DFT results

RPBE run on C interstitial at the (5̄ 3̄ 4)/(3̄ 2 1) asymmetric GB (31°) of θ-CuAl₂, MLFF-screened site, rank 68 out of 95 counting from the most stable, areal solute concentration 0.91 atoms/nm² (remark: not checked against measurements; it moved off that site as it relaxed) finished: ΔE_seg relative to the lowest-energy bulk site in CuAl₂ (negative values favor segregation) = -0.12 eV